## cesium rubidium scandium fluoride (Cs2RbScF6) (Fm-3m), in the Cs2RbAlF6 lattice
GW (G0W0 from r2SCAN) results
theoretical band gap: 10.7 eV

## D1a WNi4, +2.4% [110] uniaxial strain
r2SCAN+SOC results
theoretical band gap: 0.0 eV

## Ru-In compound RuIn3 (P42/mnm)
HISS results
theoretical band gap: 0.6 eV

## lithium tantalum nitride (LiTaN2) (I-42d)
PBE0-1/3 results
theoretical band gap: 4.3 eV

## Fe2CuAl3 (P4/mmm)
TM results
theoretical band gap: 0.0 eV

## ordered MgMnSi0.75Ge0.25 (I4mm)
TM results
remark: not the ground state; doubtful: the cell isn't fully relaxed
theoretical band gap: 0.0 eV

## potassium sodium phosphide (K2NaP) (F-43m)
HSE06 results
theoretical band gap: 1.7 eV

## Sc-Zn-Ga compound Sc3Zn2Ga (P-3m1), -0.8% (0001) biaxial strain
PBEsol results
theoretical band gap: 0.0 eV

## zinc bromide (ZnBr3) (C2), in the CdBr3 lattice
WC results
theoretical band gap: 2.3 eV

## Mo5S2Se6Te2 (P3m1), on the lattice of Hf5S2Se6Te2
HSE06 results
theoretical band gap: 0.0 eV

## RuPd2NiGe2 (P-4m2), +1% uniaxial strain along [001]
HISS results
theoretical band gap: 0.0 eV

## ZnGa2SiAs4 (I-42m)
LDA results
theoretical band gap: 0.5 eV